Computed values

| Compound | Symmetry | Theory | Result |
|---|---|---|---|
| KNa2SbCl6 | R3 | r2SCAN+rVV10 | electron effective mass 2.00 mₑ |
| Sc5Se5S2 | C2/m | r2SCAN | single-crystal elastic constant C44 24.0 GPa; single-crystal elastic constant C55 39.2 GPa; single-crystal elastic constant C66 59.5 GPa; single-crystal elastic constant C15 -6.4 GPa; single-crystal elastic constant C25 0.2 GPa; single-crystal elastic constant C35 -3.0 GPa |
| SrAu₃Ge | P4/nmm | r2SCAN | shortest Au–Ge bond length 2.48 angstrom; shortest Sr–Au bond length 3.30 angstrom |
| CuFe(PO₄)₂ | P2₁/m | HSE06 | maximum absolute site-projected moment within Fe spheres 4.03 μB |